Calculated properties

amorphous Si2N2O surface with 1.7 NH2/nm², 3.4 OH/nm² and 3.4 NH/nm², etch step (*N)(*O)2Si(OH) + H2O(g) → (*N)(*O)Si(OH)2 + *OH (H2O breaking the Si-O back bond), at the Si that starts bonded to O at 1.62, O at 1.63, O at 1.63 and N at 1.71 Å, whose 1.63 Å bond breaks, 1.18 nm² cell
functional: r2SCAN+rVV10
remark: its edge-sharing tetrahedra may be unusually reactive; one patch of a glass that a learned potential made; one site of one small amorphous model; the surface is metastable, as it has a lower form
Δμ⊥ per cell (initial surface → adsorbed products, outward positive): 0.35 e Å

diffusion of the pair of substitutional Ni and a vacancy on Cu sites along the (112)[1-10] symmetric tilt grain boundary in θ-CuAl2
functional: DFT-r2SCAN
remark: not checked against measurements
energy of the defect at the boundary minus that of the same defect in bulk CuAl2: -1.00 eV

loss of one H from adsorbed AlH3(N(CH3)3) to adsorbed AlH2(N(CH3)3) plus adsorbed H on the Mo(110) surface precovered with 10.7 F per nm², 1.12 nm² cell
functional: harmonic transition-state theory on optB88-vdW//rev-vdW-DF2
remark: the same calculation in rev-vdW-DF2 missed its lab check on clean surfaces' barriers; the layer rearranges into a higher form than its reference, and a lower one may exist; an adsorbed state may be short-lived; it may split as it lands; the layer has a lower arrangement that the search missed; may be too fast, as any rise to the separated fragments isn't counted
log10 of the rate constant of the forward reaction in s⁻¹ at 200 °C: 12.1
log10 of the rate constant of the forward reaction in s⁻¹ at 300 °C: 12.3
log10 of the rate constant of the forward reaction in s⁻¹ at 400 °C: 12.4

reaction HfCpN* → Hf(Cp)* + N* on Hf/N-terminated HfN(100)
functional: rev-vdW-DF2
remark: this method puts whole depositions too far uphill
reaction energy E_rxn, non-interacting separate adsorbates: 2.52 eV

Ge(111) whose top-layer Ge atoms each carry one H, etch step (*Ge)3Ge(CH3) + HCl(g) → (*Ge)2GeCl(CH3) + *GeH (HCl breaking the Ge-Ge back bond), 1.25 nm² cell
functional: ωB97M-V//r2SCAN+rVV10
remark: r2SCAN+rVV10 missed its lab check on barriers; a lower path may exist
activation barrier relative to the adsorbed state: 1.97 eV
relative energy of the transition state, with the separated reactants as zero: 1.83 eV
energy barrier for the back reaction: 1.41 eV
overall barrier height, max(Ej − Ei) for state j after state i: 1.97 eV

amorphous ternary oxide containing gallium and zinc in a mole ratio of 1 to 2, Zn atom (neighbours O at 1.93 and 1.97 Å; H at 1.64 Å; nearest metal Zn at 2.78 Å; 1.58 Å from the defect) at an O vacancy holding one H (charge 0; as H on metal; the missing O was bonded to 4 Zn; nearest metals Zn at 1.5 Å, Zn at 1.6 Å, Zn at 1.8 Å, Zn at 2.4 Å and Zn at 3.5 Å)
functional: HSE06 on r2SCAN geometries
remark: not checked against measurements; a learned potential made the glass; the isotropic part lacks core polarization; this form is never the stable one in HSE06
isotropic ⁶⁷Zn hyperfine coupling constant: -25.0 MHz
smallest-magnitude principal component of the zinc-67 hyperfine interaction: -11.2 MHz
intermediate-magnitude principal value of the ⁶⁷Zn hyperfine tensor: -29.7 MHz
largest-magnitude principal value of the ⁶⁷Zn hyperfine tensor: -34.0 MHz

isolated Os⁰–Ir⁰ atom pair, lowest electronic state found, relative to the separate atoms
functional: scalar-relativistic CCSD(T)
remark: not checked against measurements; lacks spin-orbit coupling, which matters here; less sure, as one determinant describes the pair poorly
V(r = 2 Å): -2.664 eV

Al(111) (clean surface), C atom (in C4O4W; bonded to O and W; one of 4 alike) of the adsorbed product of the step W(CO)5* → W(CO)4* + CO* (earlier: W(CO)6 dissociates at its bond to CO), coverage 0.91 per nm²
functional: r2SCAN ΔSCF on r2SCAN+rVV10 geometries
remark: its lab check passed, but had no case like this; the product may have lower forms
BE(C 1s) relative to the Fermi edge with single-line experimental calibration: 285.92 eV

unpassivated Pt(111) surface, reaction O2 → O* + O* (dissociative adsorption), 1.07 nm² cell
functional: transition-state theory on r2SCAN+rVV10
remark: this method missed its lab check on barriers; its electronic state is in doubt
log₁₀ of the first-order rate constant for reaction from the adsorbed state, in s⁻¹, at 400 °C: 9.9

α-AlF3(01-12) at its sixfold-coordinated site, reaction Al(NMe3)* + 3 F* → Al vacancy + AlF3(NMe3)(g) at a top Al atom (originally bonded to 6 F), 1.92 nm² cell
functional: rev-vdW-DF2//r2SCAN+rVV10
remark: not checked against measurements; a state may be metastable
energy cost of releasing the etch product from the surface into the gas phase: 4.39 eV

Rh(hfac)(CO)2* → Rh(hfac)(CO)* + CO* step on a rhodium(211) surface precovered with 11.2 boron atoms per nm², 1.78 nm² cell, hfac: hexafluoroacetylacetonate
functional: rev-vdW-DF2
remark: this method missed its lab check on clean surfaces' barriers
forward barrier Ea,fwd, referenced to the adsorbed reactant: 0.14 eV
Ea,app (from the gas-phase reactant): -3.13 eV

O_i in a-In-Ga-Zn-O (In:Ga:Zn = 3:2:1), mean over sites, Fermi level at the conduction band minimum, against ½O2
functional: HSE06 (relaxed in HSE06)
remark: a learned potential made the glass; not checked against measurements, and a related check on crystals missed
defect formation energy, q = -2: -0.89 eV

4H-SiC (space group P63mc), gallium–magnesium complex (Ga_{Si}–Mg_{Si}), 4H polytype, charge -1, spin 1, on the hexagonal site of Si and the quasi-cubic site of Si, about C1 symmetry, nucleus: Si with 4 C at 1.81 to 1.89 Å, 1.81 Å from the atom with the most spin
functional: r2SCAN on HSE06 geometries
remark: the ground state is unsure
net unpaired spin inside the atomic Voronoi polyhedron: 0.002 electrons

amorphous ternary oxide containing indium and zinc in a mole ratio of 5 to 1, In atom (bonded to 6 O; 3.07 Å from the defect) at interstitial H (charge +1; as a hydroxyl; nearest metals Zn at 2.5 Å, In at 2.6 Å, In at 2.7 Å, In at 2.9 Å and In at 3.1 Å)
functional: HSE06 on r2SCAN geometries
remark: such values missed their lab check, which had only other elements; a learned potential made the glass
C_Q(¹¹⁵In): 159 MHz

monoclinic HfO2, calcium–hydrogen complex (Ca_{Hf}–H_{i}), net spin 1 μB at charge -2 and 0 μB at charge -3, in a metastable form at charge -2
functional: HISS + one-dimensional multiphonon theory with HSE06 coupling
remark: one charge is never the lowest (negative U); the pair isn't bound at some charges; depends on where the coupling is taken; such values missed their lab check badly, and real capture can be far faster
electron capture cross section by direct multiphonon emission at 300 K for the defect in charge state -2: 3.1e-19 cm²

substitutional fluorine impurity (F_O) in amorphous In-Ga-Zn-O of composition In:Ga:Zn = 3:1:2, at an O site originally bonded to Ga at 1.95 Å, In at 2.08 Å, In at 2.19 Å, In at 2.27 Å
functional: DFT-HSE06
remark: a learned potential made the glass; not checked against measurements; one site in one model
Fermi level, counted upwards from the conduction band minimum, at which the ion takes two electrons and parts into a neutral O vacancy and a distant ion (charge +1): 0.01 eV

NiAl (space group Pm-3m), chlorine atoms randomly occupying nickel lattice sites, 2.8 per 100 lattice sites, or 6% of the Ni sites
functional: r2SCAN on PBEsol geometries
electronic density of states at the Fermi energy, N(EF): 0.36 states/(eV atom)

AlH3(N(CH3)3) adsorbed on Al-terminated Al3Ti(110) precovered with 15.0 F per nm², 1.4 nm² cell
functional: rev-vdW-DF2
remark: the surface itself rearranges; the layer rearranges into a lower form than its reference; an adsorbed state may be short-lived; it may split as it lands; may include a further rebuilding of the surface
nearest surface Al distance from adsorbate H: 1.70 angstrom
Al–N bond distance in the adsorbate: 2.01 angstrom
C–N bond distance in the adsorbate: 1.49 angstrom
longest intra-adsorbate Al-H bond length: 1.69 angstrom

single Y atom on unsupported 1H-phase WS2 monolayer with one substitutional O at an upper-face S site, where it lands from above, in a periodic sheet of 81 atoms
functional: r2SCAN+rVV10
HOMO energy referenced to vacuum at the atom-bearing face: -3.75 eV
ε_LUMO relative to E_vac on the atom's side: -3.45 eV

perovskite CaTiO3/CaZrO3 (111) superlattice, 3 and 1 cation planes in turn, stress-free, space group P21/c
functional: r2SCAN+rVV10
remark: not checked against measurements
maximum displacement of oxygen atoms from their ideal sites: 0.57 angstrom

V2N (space group P-31m), Ag_{i} migration
functional: RPBE on r2SCAN geometries
remark: not checked against measurements
migration energy in the (001) plane: 1.63 eV
activation energy for migration in three dimensions: 2.89 eV
transition-state solution energy of Ag, highest saddle, vs. elemental bulk Ag: 8.35 eV

bare anatase TiO2(101), Ti atom (in C9H21O3Ti; bonded to 3 O, and to 2 O of the surface) of the adsorbed product of the step Ti(OiPr)4 → Ti(OiPr)3* + OiPr*, coverage 0.86 per nm²
functional: r2SCAN+rVV10
remark: the product may have lower forms
smallest bond length d(Ti–O): 1.77 angstrom
longest Ti–O bond length: 1.93 angstrom
d_min(Ti_ads–O_surf): 1.84 angstrom
maximum Ti–O bond distance to the substrate: 2.12 angstrom
height along the surface normal, measured from the adsorbate-free slab's topmost heavy atom: 1.2 angstrom

gas-phase dissociative ionization e⁻ + V(NtBu)Br3 → VBr3⁺ + NtBu + 2 e⁻
functional: PBE0-D3(BJ)//ωB97X-D3(BJ)
remark: not checked against measurements; the double hybrid and the other functionals disagree
thermochemical threshold at 0 K: 12.61 eV

O-deficient orthorhombic Pca2_1 HfO2 with uncompensated vacancies on 3.12% of the O sites, (001) film at -2% biaxial strain, Hf32O62 cell, uniform polarization reversal with oxygen crossing the cation planes, through Pbcm
functional: HSE06 on r2SCAN+rVV10 geometries
remark: not checked against measurements
polarization switching barrier: 157.8 meV per formula unit